Calculated properties

crystal & system & theory & remark & residual outward E$_{trans}$ of escaped TiO (est., E$_{recoil}$ = 12.45 eV) [eV] \\
\hline
clean TiN(100) after replacing N with 2 O at 1.4 nm⁻² & recoil ejection of TiO from the surface, outward kick normal to the surface on all of TiO including shared ligands, 4 Ti-N and 4 O-Ti bonds to the surface, Ti 2.24 Å below the highest atom, A = 0.71 nm², T = 0 K & r²SCAN molecular dynamics & not checked against measurements & 0.07 \\